OH-terminated amorphous HfO2 (6.7 OH nm⁻²), tetraisopropoxohafnium adsorbed on a full inhibitor layer of (dimethylamino)trimethylsilane (bound by SiMe3(NMe2) + H* → SiC3H9* + C2H7N; 2.5 per nm²), supercell area of 1.19 nm² | transition-state theory on HSE06-D3(BJ)//r2SCAN+rVV10 (remark: not checked against measurements; crowded by its periodic images; one patch of a glass that a learned potential made; with estimated vibrations) | E_a(molecular desorption, 250 °C) in the Arrhenius rate law: 1.07 eV | lg(k_des/s⁻¹), molecular desorption, T = 150 °C: 7.1 | lg(k_des/s⁻¹), molecular desorption, T = 250 °C: 9.6 | lg(k_des/s⁻¹), molecular desorption, T = 350 °C: 11.2
α-cristobalite SiO2(101) with 4.9 single silanols per nm², bis(ethylbenzene)molybdenum adsorbed, 1.63 nm² cell | transition-state theory on r2SCAN+rVV10 (remark: not checked against measurements) | E_a(molecular desorption, 250 °C) in the Arrhenius rate law: 0.88 eV | log10(A_des / s⁻¹) for molecular desorption at 250 °C: 17.9 | lg(k_des/s⁻¹), molecular desorption, T = 150 °C: 7.4 | lg(k_des/s⁻¹), molecular desorption, T = 250 °C: 9.5 | lg(k_des/s⁻¹), molecular desorption, T = 350 °C: 10.8 | lg(k_des/s⁻¹), molecular desorption, T = 450 °C: 11.7